Computed values

formula	symmetry	functional	intraband plasma frequency [eV]	Fermi-surface rms average of v_F [×10⁵ m/s]	figure of merit ρ_0λ [×10⁻¹⁶ Ω m²]	lowest plasma frequency ω_p [eV]	Drude plasma energy (maximum over directions) [eV]	best-axis ρλ [×10⁻¹⁶ Ω m²]
Sr2Ge	P63/mmc	r2SCAN	0.79	4.21	353	0.74	0.89	314
Y2Pt4InGa3	P-4m2	r2SCAN	4.52	5.64	14.5	3.71	4.88	12.4